trigonal InZnLiF6 (P321) was studied in r²SCAN+rVV10, where its compression modulus equals 75 GPa. A v_Ag^× center in tetragonal CuAg2AsSe4 (I-42m) was studied in r²SCAN+rVV10, where its ΔM_tot per vacancy equals 0.00 Bohr magnetons. A (112)-oriented surface of tetragonal Rh3Ni (I4/mmm) was studied in GGA-PBEsol, where its specific surface energy equals 2.4 J m⁻². Within r²SCAN+rVV10, orthorhombic SnPtLa3 (Pnma) is found to have a ΔH_f of -0.9 eV per atom. A substitutional vanadium impurity at the arsenic site in α-As4S4 was studied in the study of a defect (r²SCAN+rVV10, against HSE06's band edges), where its defect formation energy for a midgap Fermi level, minimized over the allowed atomic chemical potentials equals 2.42 eV. rhombohedral TaUC2 (R-3m) was studied in GGA-PBEsol, where its ΔH_f equals -0.5 eV per atom. hexagonal Nb3SbTe3 (P63/m) was studied in r²SCAN+rVV10, where its E_surf for the lowest-energy termination of the most easily formed face equals 0.59 J m⁻². triclinic AlCa16Ge15O48 (P-1) was studied in r²SCANh, where its ΔH_f equals -2.5 eV per atom. Within r²SCAN, RhPd2 (I4/mmm) is found to have a mean atomic volume of 15 Å3/atom. Within r²SCAN+rVV10, Ac6IrO12 (R-3) is found to have a mean atomic volume of 17 Å3/atom. tetragonal Ga20CuAg3S32 (I-42m) was studied in HSE, where its ΔH_f equals -0.7 eV per atom. A v_Se^× center in orthorhombic HfLi2Se2S (Immm) was studied in r²SCAN+rVV10 (remark: unsure), where its ΔM_tot per vacancy equals 0.00 Bohr magnetons. chalcopyrite GaCuS2 (NM calculation) was studied in r²SCAN, where its crystal density equals 4.41 g cm⁻³ and its energy of cohesion equals 3.86 eV per atom. When GaCuS2 (gallite, I-42d) is measured, the density is 4.4 g/cm³. Within r²SCAN, a v_N^× center in rhombohedral ZrLaN2 (R-3m) is found to have a ΔM_tot per vacancy of 0.00 Bohr magnetons. Within a search for surface states (r²SCAN), cubic Sn6SiO8 (F-43m) (remark: the crystal distorts in a learned potential) is found to have a calculated in-gap extent of unoccupied surface states below the bulk CBM of 0.00 eV, a calculated extent of occupied surface states into the band gap of 0.17 eV and a calculated portion of the bandgap spanned by surface states of 0.17 eV. Within r²SCAN, pseudobrookite TiSc2O5 is found to have a net magnetic moment μ of 0.0 μB/atom. A (011)-oriented surface of triclinic InZn3AgS5 (P1) was studied in r²SCAN, where its specific surface energy equals 0.4 J m⁻². CaCoOS (P63mc) was studied in r²SCAN+U, where its calculated band gap E_g equals 2.5 eV. rock-salt ZnO (Fm-3m) was studied in HSE, where its ΔH_f equals -1.4 eV per atom. When ZnO (P63mc) is measured, the formation enthalpy is -348 kJ/mol (298 K). monoclinic VSn3Cu8Se4S8 (Cm) was studied in HSE, where its calculated band gap E_g equals 0.0 eV. rhombohedral In3ScS6 (R3) was studied in r²SCAN+rVV10, where its crystal density equals 4.43 g cm⁻³, its decomposition energy (negative if stable) equals 28 meV/atom and its energy of cohesion equals 4.15 eV per atom. trigonal V2Mg4O9 (P-3c1) was studied in HSE, where its calculated minimum direct band gap equals 3.56 eV. Within r²SCAN, orthorhombic AlPdZr (Amm2) is found to have a crystal density of 7.21 g cm⁻³, a decomposition energy (negative if stable) of 64 meV/atom, an energy of cohesion of 5.20 eV per atom and a total DOS at the Fermi energy of 0.57 per eV per atom. Within band alignment (HSE06, as a correction to r²SCAN+rVV10), a (110)-oriented surface of zinc-blende MgS is found to have a CBM energy above the H⁺/H₂ level at pH 7 (HSE06) of 1.38 eV, an E(O₂/H₂O) − E_V (HSE06, pH 7) of 1.97 eV and a limiting overpotential available for splitting neutral water on the most stable crystal face at the HSE06 level of 1.38 eV. orthorhombic TaAlO4 (Pbcn) was studied in r²SCAN, where its crystal density equals 7.52 g cm⁻³, its decomposition energy (negative if stable) equals -27 meV/atom and its energy of cohesion equals 7.03 eV per atom. Experiment gives it a density of 7.47 g/cm³ (alumotantite). The (20-1) surface of FeTi4S8 (C2/m) was studied in r²SCAN, where its specific surface energy equals 0.4 J m⁻². cubic MgY3N (Pm-3m) was studied in r²SCAN, where its compression modulus equals 75 GPa. Within r²SCAN+D4, the (101) surface of AlC4N2H4Br3 (C2/c) is found to have a specific surface energy of 0.2 J m⁻². A (110)-oriented surface of cubic FeMn2Si (F-43m) was studied in RPBE, where its RPBE adsorption energy of H equals -0.69 eV, its RPBE adsorption energy of N equals -1.21 eV and its ΔE_H* − ΔE_N* (RPBE) equals 0.513 eV. orthorhombic TiZrAs (Pnma) (NM calculation) was studied in r²SCAN+rVV10, where its crystal density equals 6.75 g cm⁻³, its energy of cohesion equals 5.77 eV per atom and its total DOS at the Fermi energy equals 0.839 per eV per atom. triclinic Sn2ZrF8 (P-1) was studied in HSE, where its calculated minimum direct band gap equals 5.21 eV. Within r²SCAN, a (111)-oriented surface of tetragonal Ag6MgLi3 (P4mm) is found to have a specific surface energy of 0.8 J m⁻².